Simulation summary

formula	space group	case	method	remark	specific surface energy [J/m^2]
tetragonal LiO6RuSr2 (100) surface	I4/m	t_film = 8.2 Å	PBEsol	doubtful: the cells may differ in a second way, such as a distortion that only some of them made, so their differences needn't come from the stated change	1.0
cubic RhRuVZn (110) surface	F-43m	t_film = 6.3 Å	r2SCAN	-	2.5
cubic CuRuZn2 (110) surface	Fm-3m	t_film = 8.3 Å	PBEsol	-	1.7
Ga3Al2SbN3As3	P31m	(10-10) surface, 10.3 Å film	r2SCAN	-	-0.1
Ir4CuGa3	I4/mmm	(100) surface, 8.5 Å film	PBEsol	-	1.9
tetragonal AgZn4 (001) surface	I4/mmm	t_film = 9.6 Å	HSE12	doubtful: it includes the strain energy of another functional's geometry	1.1
tetragonal AgSe2Y (100) surface	P-42_1m	t_film = 13.2 Å	PBEsol	-	0.6
hexagonal Hf2Zr7 (10-10) surface	P-62m	t_film = 7.5 Å	r2SCAN	-	1.9
tetragonal AlGa2 (001) surface	P4/mmm	t_film = 18.4 Å	GAM	-	0.2
hexagonal iridium (0001) surface	P6_3/mmc	t_film = 4.4 Å	optPBE-vdW	doubtful: it includes the strain energy of another functional's geometry	2.3
tetragonal Cr4VW3 (110) surface	P4/mmm	t_film = 10.5 Å	r2SCAN	-	3.5
HfNb2N	P4/nmm	(100) surface, 6.5 Å film	HSE06	doubtful: it includes the strain energy of another functional's geometry	2.5
orthorhombic Ni2SnY2 (010) surface	Immm	t_film = 8.3 Å	HSE06	doubtful: it includes the strain energy of another functional's geometry	1.3
Ni4Zn	I4/m	(100) surface, 8.3 Å film	MACE-MPA-0 (machine-learned potential)	-	2.5
AlB2-type BaGa2	P6/mmm	(11-20) surface, 13.1 Å film	PBEsol	-	0.9
tetragonal Ga2Mo2Ti (100) surface	P4/mbm	t_film = 6.7 Å	MACE-MPA-0 (machine-learned potential)	-	2.4